Calculated properties

When Cd2 Cl1 I2 Mg1 P1 (space group Pm) is calculated with HSE, the ΔEf is -0.84 eV/atom.
When Cs1 Fr3 H4 Pt2 (space group Amm2) is calculated with GGA-PBEsol, the ΔEf is -0.26 eV/atom.
We ran optB88-vdW on Ca4TeSI2 (space group P2/m) and found that its ΔEf is -1.69 eV/atom.
We ran RPA@r²SCAN on ordered Sn0.5Ge0.5O2 (space group Pmmm) and found that its ΔEf is -1.81 eV/atom.
When Hf1 Ni1 Si3 Zr1 (space group Amm2) is calculated with MACE-MPA-0 (machine-learned potential), the ΔEf is -0.53 eV/atom.
When Ba1 S3 (space group C2/m) is calculated with mBEEF, the ΔEf is -0.98 eV/atom.
We ran r²SCAN+rVV10 on Au1 Ca1 La2 (space group R-3m) (remark: doubtful: it includes the strain energy of another functional's geometry) and found that its ΔEf is -0.29 eV/atom.
When ordered Cs0.5Rb0.5LiSe (space group P4mm) is calculated with r²SCAN, the ΔEf is -1.39 eV/atom.
When S1 Ta1 (space group P6_3/mmc) is calculated with GGA-PBEsol, the ΔEf is -0.88 eV/atom.
We ran rVV10 on Sb5AsP6 (space group P31m) and found that its ΔEf is 0.13 eV/atom.
When Ag5 Au3 V2 (space group Amm2) is calculated with AM05 (remark: doubtful: it includes the strain energy of another functional's geometry), the ΔEf is 0.14 eV/atom.
We ran PET-MAD-S 1.6+D3(BJ) (machine-learned potential) on ordered SnP0.5As0.5 (space group R3m) and found that its ΔEf is -0.01 eV/atom.
When Br4 Cd1 Nb1 (space group C2/m) is calculated with rVV10 (remark: doubtful: it relaxed to a cell whose proportions differ from the given one's by over 8%), the ΔEf is -0.93 eV/atom.
When Ca1 Hg2 Sb2 (space group P-3m1) is calculated with DFT-LDA, the ΔEf is -0.37 eV/atom.
When LiBaP (space group P63/mmc) is calculated with r²SCAN, the ΔEf is -1.11 eV/atom.
When H6 Rh1 Sc1 (space group R-3m) is calculated with r²SCAN, the ΔEf is -0.29 eV/atom.
When Ga5 Ir1 Sc3 (space group P-62m) is calculated with r²SCAN+SOC, the ΔEf is -0.82 eV/atom.
We ran HSE on Al1 Bi2 Ga2 P1 (space group Imm2) (remark: doubtful: it includes the strain energy of another functional's geometry) and found that its ΔEf is -0.13 eV/atom.
When Mg1 O6 Sr2 Te1 (space group C2/m) is calculated with rSCAN (remark: doubtful: it includes the strain energy of another functional's geometry), the ΔEf is -2.62 eV/atom.
When Cu2 Hf2 Ta3 Zr1 (space group I4mm) is calculated with PET-OMat-S (machine-learned potential), the ΔEf is 0.09 eV/atom.
When H1 P1 Sr1 (space group R3m) is calculated with WC, the ΔEf is -0.78 eV/atom.
When HfTi2Rh2NiAl3 (space group Amm2) is calculated with r²SCAN-L, the ΔEf is -0.73 eV/atom.
We ran r²SCAN+rVV10 on cubic antiperovskite Mn3AgN (remark: not the ground state) and found that its ΔEf is -0.38 eV/atom.
When Pt1 S2 Se4 Ti2 (space group P3m1) is calculated with r²SCAN+rVV10, the ΔEf is -1.07 eV/atom.
When β-PtI2 (space group P21/c) is calculated with r²SCAN+SOC (remark: doubtful: it includes the strain energy of another functional's geometry), the ΔEf is -0.32 eV/atom. Experiment gives PtI2 (phase not stated) a formation enthalpy of -16.7 kJ/mol (298 K).
When ZrTeS4 (space group P2/m) is calculated with r²SCAN+D3(BJ), the ΔEf is -0.92 eV/atom.
When Pb2 S3 Zn1 (space group Immm) is calculated with HSE (remark: doubtful: it includes the strain energy of another functional's geometry), the ΔEf is -0.53 eV/atom.
We ran MACE-MPA-0 (machine-learned potential) on Mg1 Ni3 W1 Zn1 (space group I4/mmm) and found that its ΔEf is -0.13 eV/atom.
When CsRbK2Se2 (space group P4mm) is calculated with DFT-LDA (remark: doubtful: it includes the strain energy of another functional's geometry), the ΔEf is -1.10 eV/atom.
When D019 WIr3 is calculated with PET-OMat-S (machine-learned potential), the ΔEf is -0.38 eV/atom.
We ran AM05 on Cl6 Cs1 Hf1 Rb1 (space group F-43m) (remark: doubtful: it includes the strain energy of another functional's geometry) and found that its ΔEf is -1.96 eV/atom.
We ran PBEsol+SOC on Ir3 Mo1 (space group P6_3/mmc) (remark: doubtful: it includes the strain energy of another functional's geometry) and found that its ΔEf is -0.35 eV/atom.